Computed values

formula  symmetry  case  functional  remark  result
clean Ru(0001)  -  Mo(C6H6)2 adsorbed, 1.01 nm² cell  transition-state theory on optB88-vdW//r²SCAN+rVV10  not checked against measurements; a structure isn't fully relaxed; crowded by its periodic images; the adsorbed molecule has a nearly broken bond  Arrhenius E_a for molecular desorption at 250 °C 3.82 eV; lg(k_des/s⁻¹), molecular desorption, T = 150 °C -28.2; lg(k_des/s⁻¹), molecular desorption, T = 250 °C -19.4; lg(k_des/s⁻¹), molecular desorption, T = 350 °C -13.6; lg(k_des/s⁻¹), molecular desorption, T = 450 °C -9.3
H-terminated Si(111) (one H per surface Si atom)  -  etch step (*Si)GeH2Cl + HCl(g) → *SiH + GeH2Cl2(g) (HCl breaking the last Ge-Si back bond), 1.15 nm² cell  transition-state theory on HSE06-D3(BJ)//r²SCAN+rVV10 with a ωB97M-V cluster correction  r2SCAN+rVV10 missed its lab check on barriers  log10 of the reaction rate per free site in s⁻¹ from the gas phase at 1 Torr and 25 °C -27.4; log10 of the reaction rate per free site in s⁻¹ from the gas phase at 1 Torr and 250 °C -14.5; log10 of the reaction rate per free site in s⁻¹ from the gas phase at 1 Torr and 600 °C -7.6; decadic logarithm of the barrier-crossing rate constant in s⁻¹ from the adsorbed state at 25 °C -21.7; decadic logarithm of the barrier-crossing rate constant in s⁻¹ from the adsorbed state at 250 °C -7.4
In-Ga-Zn oxide (amorphous, 2:1:2 metal atomic ratio)  -  O atom (bonded to 1 In, 1 Ga and 1 Zn; 3.20 Å from the defect) at an O vacancy holding one H (charge +1; as H on metal; the missing O was bonded to 2 Ga and 1 Zn; nearest metals Ga at 1.8 Å, Zn at 2.1 Å, Ga at 2.3 Å, Zn at 2.9 Å and In at 3.2 Å)  DFT (r2SCAN)  not checked against measurements; a learned potential made the glass; without the cell's charged background, about 0.2 eV higher per unit of positive charge; with the core hole its sign may differ  O 1s binding energy shift in the initial-state approximation, relative to the O mean in the pristine film -0.13 eV; initial-state chemical shift of the O 1s XPS binding energy from the same atom's defect-free value 0.05 eV
TiAlN2 (titanium aluminum nitride)  I41/amd  Co–vacancy pair moving on the N sublattice, an ordered alloy  optB86b-vdW on r²SCAN geometries  not checked against measurements  solute–vacancy binding energy (positive = attractive) 0.98 eV
Ir  Fm-3m  Si on Ir's site at the top of the slip by 1/6[11-2] on (111)  DFT (r2SCAN)  not checked against measurements  ΔE_seg (site adjacent to the fault plane, nearest position, negative = segregation favored) -0.178 eV; change in fault energy per 1% of sites, estimated for a dilute random solid solution -13.4 mJ/m²
clean m-HfO2(-111)  -  surface O atom (bonded to N of the adsorbate; 2.2 Å above the adsorbate-free surface's top heavy atom) beside reacted NF3 (split into NO (with O from the slab, with no bond to the surface) and 3 × F (on Hf)), coverage 0.76 per nm²  r²SCAN on r²SCAN+rVV10 geometries  other products may be lower; less sure, as electrons probably drifted into a level that the hole pulls down  Bader charge of O with the core hole (hole charge included) -0.41 e
2H-MoS2 (P63/mmc) with Nb on 4.17% of the Mo sites (7.7×10²⁰ cm⁻³)  -  bulk layered crystal, periodic array of neutral dopants, at the undoped r2SCAN+rVV10 lattice, no spin-orbit coupling  LAK on r²SCAN+rVV10 geometries  the same calculation in HSE06 missed its lab check  computed E_g(doped) − E_g(undoped), taken between host-like band edges -0.047 eV
lone Ni ad-atom on Al(111)  -  -  RPBE  the same calculation in r2SCAN+rVV10 missed its lab check on barriers  hopping barrier along the easiest diffusion direction 0.066 eV; energy barrier for the exchange mechanism with a surface atom 0.255 eV
loss of one Cl atom from adsorbed MoO2Cl2 to the Mo(321) surface, leaving MoO2Cl* and Cl*, at a hydrogen precoverage of 10.8 atoms per nm²  -  1.11 nm² cell  rev-vdW-DF2  the layer rearranges into a higher form than its reference, and a lower one may exist  breaking Mo-Cl bond distance at the TS 3.14 Å; magnitude of the TS imaginary frequency with the slab atoms held fixed 38 1/cm; net Bader charge on the adsorbate in the activated complex -2.42 e; zero-point energy contribution to the forward activation barrier -0.02 eV
appearance of Br⁺ from gaseous BBrI2 under electron impact (co-products: BI2 + 2 e⁻)  -  -  PBE0-D3(BJ)//ωB97X-D3(BJ)  not checked against measurements  0 K thermochemical limit for the reaction 15.88 eV
amorphous-phase InGaZnO4  -  O atom (bonded to 2 In and 1 Zn; 3.02 Å from the defect) at interstitial H (charge -1; as a hydroxyl; nearest metals Ga at 2.5 Å, In at 2.6 Å, Zn at 2.8 Å, Zn at 2.9 Å and In at 3.1 Å)  DFT (r2SCAN)  not checked against measurements; a learned potential made the glass; it may ionize in a larger cell; metals trap two of the electrons, and in HSE06 such forms are almost never as stable as charge +1; without the cell's charged background, about 0.2 eV higher per unit of positive charge; with the core hole its sign may differ  O 1s binding energy shift in the initial-state approximation, relative to the O mean in the pristine film -0.60 eV; initial-state chemical shift of the O 1s XPS binding energy from the same atom's defect-free value -0.14 eV
zirconium carbide  Fm-3m  Cu diffusion by exchange with a vacancy, on Zr's site, paired with a vacancy of Zr, rich limits set by the pure elements or spontaneous vacancies, ignoring other compounds  optB86b-vdW on r²SCAN geometries  the same calculation in r2SCAN missed its lab check; a lower path may be missing; diffusion in real samples may be far faster  Q with thermal equilibrium vacancies (Zr-rich limit) 8.53 eV; Q with thermal equilibrium vacancies (C-rich limit) 7.35 eV
gas-phase reaction AlH(NMe2)2 → AlH(NMe2) + NMe2  -  -  a collision-limit estimate on r²SCAN-D4//PBE0-D3(BJ)  not checked against measurements  log10 of the upper-bound first-order rate constant (s⁻¹) in the high-pressure limit at 200 °C -18.8; log10 of the upper-bound first-order rate constant (s⁻¹) in the high-pressure limit at 300 °C -12.1; log10 of the upper-bound first-order rate constant (s⁻¹) in the high-pressure limit at 400 °C -7.4
amorphous In-Ga-Zn oxide (In:Ga:Zn = 1:1:4)  -  Ga atom (neighbours O at 1.81, 1.82 and 1.93 Å; nearest metal Zn at 2.96 Å; 1.62 Å from the defect) with the most spin in its sphere at an O vacancy (charge +1; the missing O was bonded to 2 Ga and 1 Zn; nearest metals Ga at 1.6 Å, Zn at 1.8 Å, Ga at 2.0 Å, Ga at 3.3 Å and Ga at 3.4 Å)  HSE06 on r²SCAN geometries  not checked against measurements; a learned potential made the glass; it may ionize in a larger cell; this method's Ga and In couplings were 30 to 70% too small in two measured radicals; the isotropic part lacks core polarization; this form is never the stable one in HSE06  ⁶⁹Ga isotropic HFC constant 1486 MHz; ⁶⁹Ga hyperfine tensor principal component with the smallest absolute value 1425 MHz; gallium-69 principal hyperfine parameter A of intermediate magnitude 1428 MHz; largest-magnitude principal value of the ⁶⁹Ga hyperfine tensor 1604 MHz
4H-silicon carbide  P63mc  Si_i, net spin 1 μB at charge +3 and 0 μB at charge +2  HISS  one charge is never the lowest (negative U)  total mass-weighted distortion ΔQ (+3/+2) 0.69 amu^½ Å; maximum ionic displacement between the +3 and +2 charge states 0.06 Å
amorphous In-Ga-Zn oxide (In:Ga:Zn = 1:3:2)  -  Ga atom (bonded to 5 O; 3.86 Å from the defect) at an O vacancy (charge +2; the missing O was bonded to 1 In, 1 Ga and 1 Zn; nearest metals Zn at 2.4 Å, In at 2.5 Å, Ga at 2.8 Å, Zn at 3.1 Å and Zn at 3.3 Å)  LAK on r²SCAN geometries  such values missed their lab check; a learned potential made the glass  ⁷¹Ga C_Q 30.3 MHz
gaseous SiHFBrI  -  name: bromofluoroiodosilane  ωB97M-V//ωB97X-D3(BJ)  -  proportion of Si 3p character in the extra electron's orbital in the optimised anion structure 28 %; proportion of I 5p character in the extra electron's orbital in the optimised anion structure 24 %; proportion of Si 3s character in the extra electron's orbital in the optimised anion structure 22 %; proportion of Br 4p character in the extra electron's orbital in the optimised anion structure 16 %; RMS radius of the excess-electron orbital in the relaxed anion 2.4 Å
Cl on O's site in amorphous In-Ga-Zn oxide (In:Ga:Zn = 3:2:1)  -  at an O site originally bonded to Zn at 2.01 Å, In at 2.04 Å, In at 2.10 Å, Fermi level at the conduction band minimum, against ½Cl2 and ½O2  HISS  a learned potential made the glass; not checked against measurements; one site in one model  E_f (q = +1) 1.36 eV
In-Ga-Zn oxide (amorphous, 10:1:1 metal atomic ratio)  -  O atom (bonded to 4 In; 3.75 Å from the defect) at an O vacancy (charge +2; the missing O was bonded to 4 In; nearest metals In at 2.2 Å, In at 2.5 Å, In at 2.6 Å, In at 2.6 Å and In at 3.7 Å)  HSE06 on r²SCAN geometries  such values missed their lab check; a learned potential made the glass  ¹⁷O C_Q -1.69 MHz
clean Si(001) 2×1 surface terminated by two atomic layers of Ge  -  reaction GeH4(g) → GeH3* + H* (dissociative adsorption) at the two atoms of one dimer (bare Ge and bare Ge), 2.36 nm² cell  r²SCAN+rVV10  this method missed its lab check on barriers  transition-state energy relative to the adsorbed state 0.68 eV; E_TS relative to separated reactants 0.30 eV; energy barrier of the reverse step 1.97 eV; E_a,overall (largest energy increase from any state to a later one) 0.68 eV
Ir_5 cluster on the clean W-terminated WC(0001) surface  -  unreacted with the surface  r²SCAN+rVV10  this method missed its lab check; a larger cell may hold a lower, longer shape  energy of the heaped or upright form less the flat-lying form 2.94 eV
ordered Hf0.5Zr0.5O2  Pc  F_O-F_O associate, polar orthorhombic phase, Hf and Zr in alternate (001) planes, charge -2, on the O site with 2 Zr at 2.04 to 2.16 Å and 1 Hf at 2.13 Å and the O site with 2 Zr at 2.03 to 2.16 Å and 1 Hf at 2.13 Å  DFT (r2SCAN)  -  Bader partial charge q on one zirconium atom lying 1.9 Å from the defect center 1.66 e; Bader partial charge q on one hafnium atom lying 2.2 Å from the defect center 2.65 e; Bader partial charge q on one oxygen atom lying 2.3 Å from the defect center -1.31 e; Bader partial charge q on one oxygen atom lying 2.4 Å from the defect center -1.34 e; Bader partial charge q on one oxygen atom lying 2.7 Å from the defect center -1.36 e; Bader partial charge q on one zirconium atom lying 2.7 Å from the defect center 2.08 e
gas-phase dissociative electron attachment e⁻ + RhCp(py) → Rh(py)⁻ (rearranged) + Cp  -  py: pyridine  r²SCAN-D4//ωB97X-D3(BJ)  not checked against measurements  0 K thermochemical limit for the reaction 2.99 eV
COOH* → CO* + OH* on Si-terminated RhSi(011) (MnP-type, b < a < c)  -  -  harmonic transition-state theory on rev-vdW-DF2  this method missed its lab check on barriers; the saddle is mainly another motion than the bond's breaking  log10 of the rate constant of the forward reaction in s⁻¹ at 200 °C 4.3; log10 of the rate constant of the forward reaction in s⁻¹ at 300 °C 5.9; log10 of the rate constant of the forward reaction in s⁻¹ at 400 °C 7.0; log10 k_b (s⁻¹ per site, unit coverages) at 300 °C -3.6
bare NiSi(010), in the setting Pnma, whose b is the shortest axis  -  Cl atom (in CH3AlCl; bonded to Al, and to Ni of the surface) of reacted AlMe2Cl (split into CH3AlCl (on Ni and Si) and CH3 (on Si)), coverage 0.89 per nm²  RPBE ΔSCF on r²SCAN+rVV10 geometries  its lab check passed, but had no case like this; the thin slab distorts; the surface is metastable, as it has a lower form; other products may be lower  Cl 2p3/2 core-level binding energy (CLBE, Fermi-level reference, aligned to one measured peak) 198.86 eV
N(CH3)2/Ti5Si3(0001), Si/Ti-terminated surface  -  1.44 nm² cell  optB88-vdW//rev-vdW-DF2  not checked against measurements; the surface itself rearranges; a forced packing, past saturation; its magnetic state may differ from rev-vdW-DF2's  adlayer formation energy per adsorbate at 6.9 nm⁻², from CH4(g), NH3(g) and H2(g) 1.85 eV
adsorption system AlH2(N(CH3)2) on tungsten (110)  -  -  r²SCAN+rVV10//rev-vdW-DF2  the same calculation in rev-vdW-DF2 missed its lab check on binding energies  ΔG_ads (harmonic approximation, 200 °C, 10 Pa) -2.54 eV; ΔG_ads (harmonic approximation, 300 °C, 10 Pa) -2.25 eV; ΔG_ads (harmonic approximation, 400 °C, 10 Pa) -1.97 eV
In-Ga-Zn oxide (amorphous, 4:1:1 metal atomic ratio)  -  O atom (neighbours Ga at 1.86 Å (which has 4 O), In at 2.10 Å (5 O), In at 2.20 Å (6 O); 2.3 Å from the defect) at interstitial H (charge 0; as H on metal; nearest metals In at 2.2 Å, In at 2.6 Å, Ga at 2.6 Å, In at 2.7 Å and In at 3.0 Å)  DFT (r2SCAN)  a learned potential made the glass; the structure isn't a minimum in HSE06; this form is never the stable one in HSE06  ¹⁷O a_iso -22.2 MHz; principal value of A(¹⁷O) with the smallest magnitude -9.9 MHz; intermediate-magnitude principal value of the ¹⁷O hyperfine tensor -10.3 MHz; ¹⁷O hyperfine principal value (largest in magnitude) -46.4 MHz
m-zirconium dioxide  -  Te_O, on the O site with 4 Zr neighbours at a mean 2.21 Å, net spin 0 μB at charge +6 and 1 μB at charge +5  HSE06 + one-dimensional multiphonon theory  it has rearranged away from the named sites; one charge is never the lowest (negative U); an unsure charge correction; one vibration describes it poorly; the host also self-traps holes; the repulsion is overstated; such values missed their lab check badly, and real capture can be far faster  direct multiphonon-emission cross section for valence-band hole capture at room temperature, q = +5 2.3e-23 cm²; direct multiphonon-emission cross section for valence-band hole capture at 450 K, q = +5 4.8e-22 cm²; C_p (300 K, direct multiphonon capture, defect charge q = +5 before capture) 1.5e-16 cm³/s; activation energy of the hole capture cross section near 300 K for charge state +5 0.21 eV
otherwise clean AlAs(110)  -  reaction AsH3(g) + CH3* → AsH2* + CH4(g) (exchange with a surface group; the molecule's H atom bonds to the surface group's C atom, and the rest of the molecule stays on the surface) at a surface Al atom, a neighbouring As bears H, 1.36 nm² cell  HSE06-D3(BJ)//r²SCAN+rVV10  not checked against measurements  adsorption energy of the reactant before it reacts (negative values mean binding) -1.13 eV; energy change on going from the separated reactants to the separated products -0.56 eV; reaction energy to the adsorbed product state, referenced to the separated reactants, before desorption -0.89 eV; energy required to desorb the gaseous product 0.33 eV
polar orthorhombic (Pca21) Hf0.5Zr0.5O2 with uncompensated vacancies on 3.12% of the O sites  -  (111) film at -2% biaxial strain, one quasi-random Hf16Zr16O62 cell  r²SCAN+rVV10  -  average transverse effective charge Z*_T of Hf 5.29 e; average transverse effective charge Z*_T of Zr 5.12 e; average transverse effective charge Z*_T of O -2.69 e
a-SiCN:H with 21 at.% H (modeled as Si46N32C26H28)  -  one H2 molecule, at one cell's bottleneck, in a ring of 6 Si, 4 C and 2 N atoms, centred 1.34 Å from the nearest atom of the undisturbed glass, closest contact H to H 1.66 Å, at the transition state  r²SCAN+rVV10  the glass is a bond-switching model; for the intact gas, which may also react with the glass  guest harm. vib. freq. (highest, glass fixed) 4310 1/cm; harmonic vibrational frequency of the guest's 2nd highest mode with the glass atoms frozen 1040 1/cm; harmonic vibrational frequency of the guest's 3rd highest mode with the glass atoms frozen 790 1/cm; harmonic vibrational frequency of the guest's 4th highest mode with the glass atoms frozen 650 1/cm; harmonic vibrational frequency of the guest's 5th highest mode with the glass atoms frozen 570 1/cm